Computed values

When the etch step (*Si)2CCl2 + HCl(g) → (*Si)CHCl2 + *SiCl (HCl breaking the C-Si back bond; once the site has reacted with 1 Cl2; C in place of the reacting Si atom) on Si(100)-(2×1):Cl with one Cl per dimer atom (1.18 nm² cell) is calculated with HSE06-D3(BJ)//r2SCAN+rVV10 with a CCSD(T) cluster correction (remark: r2SCAN+rVV10 missed its lab check on barriers; a lower path may exist; includes the strain of a crowded layer), the activation barrier (from the adsorbed state) is 2.53 eV, the transition-state energy (relative to the separated reactants) is 2.38 eV, the reverse barrier is 2.96 eV and the overall barrier (largest rise from any state to a later one) is 2.53 eV. We ran r2SCAN+rVV10 on the reaction O-H* + (O)2SiH(NMe2)* → (O)3SiH* + HNMe2 (later ligand exchange; following O-H* + SiH(NMe2)3 → O-SiH(NMe2)2* + HNMe2 and then O-H* + O-SiH(NMe2)2* → (O)2SiH(NMe2)* + HNMe2; the grafted Si is bonded to two O of the surface) on amorphous SiO2 with an areal OH density of 4.1 groups/nm² (1.45 nm² cell) (remark: this method missed its lab check on barriers; may be largely strain; one patch of a glass that a learned potential made) and found that its activation barrier is 0.62 eV, its reverse barrier (from the adsorbed products) is 0.42 eV and its overall barrier (largest rise from any state to a later one, desorption included) is 1.78 eV.